clean Pt(111) surface, one impact of a neutral 4 eV Xe atom, incident at 45° from the normal, on a line that passes 1.71 Å from Pt at the top and 0.47 Å from Pt at the top, slab at 0 K by r2SCAN molecular dynamics (remark: not checked against measurements; one trajectory, not a mean) → kinetic energy of the scattered Xe 2.67 eV, fraction of incident energy retained by the reflected Xe 66.6 %, angle of reflection θ_r of Xe relative to the normal 60 degrees, angle through which the reflected Xe projectile is deflected from its original direction 75 degrees